wurtzite-type AlN(0001) capacitor with C-terminated TiC(111) electrodes at zero bias, 8 cation planes thick, rock-salt TiC strained to fit the film, abrupt single-domain model, at the interface that the polarization points away from by r2SCAN+rVV10 (remark: not checked against measurements) → areal density of N(film)–C(electrode) contacts 12.0 per nm², minimum distance between N in the film and C in the electrode 1.43 Å, ⟨d⟩ of N(film)–C(electrode) contacts 1.43 Å